{"formula": "1T-MoS2", "sg": "P-3m1, No. 164", "xc": "DFT (PBEsol)", "magnetization M [μB/atom]": 0.0}
{"formula": "LaNiSb2", "sg": "P4/nmm", "xc": "r2SCAN meta-GGA", "formation energy per atom [eV per atom]": -0.9}
{"formula": "PbLa2S4", "sg": "Cc, No. 9", "xc": "HSE06 with spin-orbit coupling", "minimum direct gap minus fundamental gap from HSE06 with spin-orbit coupling [eV]": 0.14, "HSE06 energy gap without minus with spin-orbit interaction [eV]": 0.27}
{"formula": "ZrNbB2", "sg": "Amm2", "xc": "anisotropic Eliashberg theory in PBEsol", "critical temperature within the anisotropic Migdal–Eliashberg formalism [K]": 0.0}